1. SrCaIn2Al2Te4Se4 (space group P2): HSE06 hybrid DFT energy of mixing from SrCaIn2Al2Te8 and SrCaIn2Al2Se8 in the P422 structure 19.92 meV/atom